Cu5Mg (F-43m, No. 216), neutral magnesium-on-copper antisite defect (6-fold site), 48-atom supercell by HSE06 => density of states within about 0.4 eV of the Fermi level 0.280 states/eV per atom